{"compound": "La5CuBi3", "space_group": "P63/mcm", "system": "Gd substitutional on La (8-fold site), 1-in-20 replacement", "method": "r²SCAN", "spin polarisation near the Fermi level [%]": 7.72, "largest spin moment on one atom [μB]": 7.813}
{"compound": "Y4Rh", "space_group": "I-42d", "system": "Pd substitutional on Rh, 1-in-6 replacement", "method": "HISS", "remark": "doubtful: the cells may be in different spin or electronic states, so their differences needn't come from the stated change", "spin polarisation near the Fermi level [%]": 4.17, "net spin moment of the cell [μB]": 2.095}
{"compound": "YbNi4Cd", "space_group": "F-43m", "system": "Fe substitutional on Ni, 1-in-16 replacement", "method": "GGA-PBEsol", "spin polarisation near the Fermi level [%]": -24.86, "largest spin moment on one atom [μB]": 2.515}
{"compound": "TiFe2Al", "space_group": "P4/mmm", "method": "r²SCAN", "remark": "doubtful: the average over energy may be far from the value at the Fermi level itself, and can even change the other way", "spin polarisation near the Fermi level [%]": -69.52}
{"compound": "Cu3V2O8", "space_group": "P-1", "system": "Hf substitutional on vanadium, 1-in-4 replacement", "method": "GGA-PBEsol", "remark": "doubtful: two programs disagree under PBEsol", "spin polarisation near the Fermi level [%]": -22.16, "net spin moment of the cell [μB]": 3.029}
{"compound": "infinite-layer LaNiO2", "system": "K substitutional on La, 1-in-8 replacement", "method": "GGA-PBEsol", "remark": "doubtful", "spin polarisation near the Fermi level [%]": -15.08}
{"compound": "HfZr2TiN4", "space_group": "P-6m2", "system": "Cr substitutional on Ti, 1-in-4 replacement", "method": "r²SCAN", "spin polarisation near the Fermi level [%]": 11.31, "net spin moment of the cell [μB]": 3.098, "largest spin moment on one atom [μB]": 2.326}
{"compound": "Eu2PI", "space_group": "R-3m", "system": "neutral vacant Eu site, 28 atoms per supercell", "method": "r²SCAN", "spin polarisation near the Fermi level [%]": 99.99, "net spin moment of the cell [μB]": 89, "largest spin moment on one atom [μB]": 6.828}